The reaction GaCl3(g) + H* → GaCl2* + HCl(g) (exchange with a surface group; the molecule's Cl atom bonds to the surface group's H atom, and the rest of the molecule stays on the surface) at a surface N adatom on H-covered GaN(0001)-2×2 with N adatoms (1.05 nm² cell) was studied in transition-state theory on RPBE//r²SCAN+rVV10 (remark: not checked against measurements; the products lie above the transition state; the saddle may be that of another motion), where its log10 of the rate of crossing the barrier in s⁻¹ (from the gas at 1 Torr, per free site, 1100 °C) equals -1.2, its log10 of the rate constant of crossing the barrier in s⁻¹ (from the adsorbed state, 700 °C) equals -0.1, its log10 of the rate constant of crossing the barrier in s⁻¹ (from the adsorbed state, 900 °C) equals 2.4 and its log10 of the rate constant of crossing the barrier in s⁻¹ (from the adsorbed state, 1100 °C) equals 4.1.

the formation of Ti(SiCl<sub>2</sub>F)F<sub>3</sub> from TiF<sub>4</sub> and SiCl<sub>2</sub> via gas-phase insertion was studied in CCSD(T)//ωB97X-D3(BJ) (remark: the same calculation in ωB97M-V missed its lab check on transition metals' reaction enthalpies), where its reaction enthalpy at 298 K equals -85.0 kJ/mol.

As incorporated on the O sublattice in monoclinic HfO<sub>2</sub> (O_3c site, off-site As, defect charge -1, N<sub>def</sub> = 1×10²⁰ cm⁻³, scattering by carriers omitted, directional average) was studied in PBEsol (partly with r²SCAN force constants) + T-matrix and Boltzmann transport (remark: the same calculation in r2SCAN missed its lab check on dopants that give free carriers; the defect's scattering is probably a little low; the host's anharmonic force constants fit less well than usual), where its lattice thermal conductivity at 300 K (free paths limited by boundaries to 20 nm) equals 4.30 W/(m K), its lattice thermal conductivity at 300 K (free paths limited by boundaries to 100 nm) equals 6.19 W/(m K) and its lattice thermal conductivity at 300 K (free paths limited by boundaries to 1000 nm) equals 8.42 W/(m K).

the copper–silver neutral-atom pair in isolation (lowest potential curve found, separated-atom asymptote set to zero) was studied in scalar-relativistic CCSD(T) (remark: not checked against measurements), where its interaction energy (1.5 Å apart) equals 13.65 eV, its interaction energy (1.6 Å apart) equals 7.795 eV, its interaction energy (1.8 Å apart) equals 1.640 eV, its interaction energy (2 Å apart) equals -0.801 eV and its interaction energy (2.2 Å apart) equals -1.644 eV.

Within HSE06 on r²SCAN geometries (VASP), P on C's site at the intrinsic stacking fault on (111) in SiC (space group F-43m) (charge +1) (remark: not checked against measurements; uncertain by about 0.01 eV from the potential step across the fault) is found to have a segregation energy (on the site nearest the fault plane, negative if bound, from the side of the polar fault on which the guest's energy is lower) of 0.160 eV and a segregation energy (on the lowest site near the fault, negative if bound, from the side of the polar fault on which the guest's energy is lower) of -0.041 eV.

A surface Cu atom (bonded to 9 Cu, and to N of the adsorbate; level with the adsorbate-free surface's top heavy atom; one of 3 alike) beside reacted NF3 (split into FN (on Cu) and 2 × F (on Cu)) on clean Cu(111) surface (at a coverage of 1.14/nm²) was studied in r²SCAN on r²SCAN+rVV10 geometries (remark: other products may be lower), where its Bader charge of Cu (ground state) equals 0.22 e, its Bader charge of Cu (with the core hole, counting its charge) equals 0.69 e and its range of the initial-state Cu 2p3/2 shifts over the like atoms (highest less lowest) equals 0.07 eV.

Within TASK, O vacancy decorated with 2 H atoms near the amorphous HfO<sub>2</sub>/amorphous In<sub>2</sub>O<sub>3</sub> interface (0.6 Å from interface 1 on the amorphous In<sub>2</sub>O<sub>3</sub> side) (remark: one site in one model; one charge is only metastable; the glass itself may hold the carrier; the passivant doesn't stay bonded at the defect; includes a wider rearrangement of the stack; the same calculation in HSE06 missed its lab check) is found to have a transition level above valence band of amorphous In2O3 (+4/+2) of 2.10 eV.

CHOH adsorbed on the Mo(321) surface was studied in rev-vdW-DF2 (remark: this method missed its lab check), where its formation energy (against CH4(g), H2O(g) and H2(g)) equals 0.91 eV.

Within ωB97M-V//ωB97X-D3(BJ), the gas-phase dissociative ionization e⁻ + SnMe3(SMe) → SnMe3 + SMe⁺ + 2 e⁻ (remark: not checked against measurements) is found to have a thermochemical threshold energy at 0 K of 12.28 eV.

Within detailed balance with unit sticking on RPBE//rev-vdW-DF2, WOCl4 adsorbed on Si-terminated tetragonal WSi2(112) (remark: the same calculation in rev-vdW-DF2 missed its lab check on binding energies; some starts fell apart, so it may be short-lived) is found to have a log10 of the desorption rate constant in s⁻¹ (200 °C) of 9.4, a log10 of the desorption rate constant in s⁻¹ (300 °C) of 10.8 and a log10 of the desorption rate constant in s⁻¹ (400 °C) of 11.7.

Within r²SCAN+rVV10, polar α-In<sub>2</sub>Se<sub>3</sub>-type monolayer Ga<sub>2</sub>Se<sub>3</sub> covered with a monolayer of PtSe<sub>2</sub> (1×1/1×1 stack, matching strain applied to the polar layer, its 6-fold side facing PtSe<sub>2</sub> and its polarization P pointing away) (remark: not checked against measurements) is found to have a valence band offset (PtSe2's edge minus the polar layer's) of 0.389 eV, a valence band edge of PtSe2 relative to the vacuum below the polar layer of -4.465 eV, a conduction band offset (PtSe2's edge minus the polar layer's) of 0.547 eV and a conduction band edge of PtSe2 relative to the vacuum below the polar layer of -2.932 eV.

An O atom (in C8H10O2Ru; bonded to C, and to Ru of the surface; one of 2 alike) of the adsorbed product of the step Ru(dmbd)(CO)3 → Ru(dmbd)(CO)2* + CO* (dmbd = 2,3-dimethylbutadiene) on Ru(0001) with one hcp-bound O atom per four top-layer Ru atoms (2×2 periodicity) (at a coverage of 0.99/nm²) was studied in RPBE ΔSCF on r²SCAN+rVV10 geometries (remark: its lab check passed, but had no case like this; the product may have lower forms), where its core-level O 1s binding energy (from the Fermi level, calibrated to one measured line) equals 531.03 eV.

a 4-atom W cluster on the bare MgO(100) surface (lowest total energy among the structures sampled, no cluster-surface reaction) was studied in HSE06+D3(BJ)//r²SCAN+rVV10 (remark: the same calculation in r2SCAN+rVV10 missed its lab check; the program warned about an electronic state; the flat form isn't level), where its binding energy per atom against isolated adatoms (positive if bound) equals 2.63 eV, its binding energy per atom against free atoms (positive if bound) equals 4.33 eV and its energy to split into adsorbed clusters of 2 and 2 atoms equals 4.53 eV.

Within ωB97M-V//ωB97X-D3(BJ), gaseous SiFI3 (name: fluorotriiodosilane) (remark: not checked against measurements) is found to have a vertical electron affinity of 0.42 eV, an adiabatic electron affinity of 1.62 eV and an anion vertical detachment energy of 2.70 eV.

hafnium-doped wurtzite Zn<sub>0.67</sub>Mg<sub>0.33</sub>O (4.17% of the cation sites) with 4.17% compensating cation vacancies (zero stress, one Zn<sub>28</sub>Mg<sub>16</sub>Hf<sub>2</sub>O<sub>48</sub> special quasirandom structure (SQS)) was studied in PBEsol (remark: not checked against measurements), where its lattice constant a equals 3.295 Å and its lattice constant c equals 5.023 Å.

Within r²SCAN + Boltzmann transport with a constant mean free path, Nb<sub>5</sub>Ga<sub>13</sub> (space group Cmmm) (relaxed using the r2SCAN functional, c the shortest axis and b the longest) (remark: this method missed its lab check; so anisotropic that a polycrystal's value can lie far from the mean) is found to have an ordinary weak-field Hall coefficient at 295 K (negative if electron-like) (field along a) of 6.95 ×10⁻¹⁰ m³/C, an ordinary weak-field Hall coefficient at 295 K (negative if electron-like) (field along b) of 8.85 ×10⁻¹⁰ m³/C, an ordinary weak-field Hall coefficient at 295 K (negative if electron-like) (field along c) of 8.04 ×10⁻¹⁰ m³/C and an ordinary weak-field Hall coefficient at 295 K (negative if electron-like) (averaged over directions) of 7.95 ×10⁻¹⁰ m³/C.